[TPSSh] WAlO₄ (C2/m), Mg_W, 25% Mg substitution: net magnetic moment of the simulation cell (spin only) = 0.000 Bohr magnetons, highest spin moment of any atom = 0.003 Bohr magnetons
[DFT-LDA] CaSn₂O₄ (Imma), As_Sn (2-fold site), 25% As substitution: net magnetic moment of the simulation cell (spin only) = 1 Bohr magnetons, highest spin moment of any atom = 0.760 Bohr magnetons
[PBEsol+SOC] Mg₇ZnO₈ (P4/mmm), Ag_Mg (site 4 of 4), 1-in-28 replacement: net magnetic moment of the simulation cell (spin only) = 0.996 Bohr magnetons, highest spin moment of any atom = 0.386 Bohr magnetons, largest orbital moment magnitude on any atom = 0.003 Bohr magnetons
[WC] germanium nitride (P31c), Be_Ge (site 2 of 2), 1-in-12 replacement (remark: doubtful: the moment doesn't fit the electron count, so bands are partly filled on this k-mesh): net magnetic moment of the simulation cell (spin only) = 1.5 Bohr magnetons, highest spin moment of any atom = 0.185 Bohr magnetons
[DFT (PBEsol)] chalcopyrite ZnGeP2 (I-42d), Ni substituting for Zn, 1 in 8 (remark: doubtful: the moment doesn't fit the electron count, so bands are partly filled on this k-mesh): net magnetic moment of the simulation cell (spin only) = 0.579 Bohr magnetons, highest spin moment of any atom = 0.197 Bohr magnetons
[rMS-RPBEl] RaHfO₃ (Pm3̄m), V_Ra⁰, 35 atoms/cell: net magnetic moment of the simulation cell (spin only) = 2 Bohr magnetons, highest spin moment of any atom = 0.105 Bohr magnetons
[DFT (PBEsol)] MoZnInF₆ (P312), Znᵢ⁰, 27 atoms/cell: net magnetic moment of the simulation cell (spin only) = 9 Bohr magnetons, highest spin moment of any atom = 1.890 Bohr magnetons
[DFT (r2SCAN)] Fr₂NiCl₆ (Fm3̄m), V_Cl⁰, 36 atoms/cell: net magnetic moment of the simulation cell (spin only) = 1 Bohr magnetons, highest spin moment of any atom = 0.849 Bohr magnetons